r2SCAN molecular dynamics gives a primary B recoil in BN (h-BN structure, bonded to 3 N, 192-atom cell, 0 K, r2SCAN+rVV10 lattice parameters, PKA direction [0.82 0.18 -1 0.92] in four-index notation, 69° off-bond, 0.7 Å impact parameter on the B atom 4.3 Å ahead, individual trajectory, recoil energy 35.7 eV) a time of maximum E$_{pot}$ of 35.1 fs, a distance between the recoiling atom and its original site at the time of maximum PE of 4.15 Å, a B–B distance of closest approach in the simulation cell of 1.24 Å, a shortest B-N interatomic distance in the supercell during the trajectory of 1.14 Å and a N–N distance of closest approach in the simulation cell of 2.08 Å.

r2SCAN molecular dynamics predicts that a primary As recoil in AlAs (F$\bar{4}$3m) (PKA coordinated by 4 Al, 144-atom supercell, 0 K, recoil direction [0.17 -1 0.01], 48° from the direction to a bonded neighbor, impact parameter 1.6 Å with the Al atom 4.4 Å ahead, single trajectory, PKA energy 17.2 eV) has a time of maximum E$_{pot}$ of 161.6 fs, a distance between the recoiling atom and its original site at the time of maximum PE of 4.62 Å, an Al–Al distance of closest approach in the simulation cell of 2.69 Å, a shortest Al-As interatomic distance in the supercell during the trajectory of 2.02 Å and an As–As distance of closest approach in the simulation cell of 2.17 Å.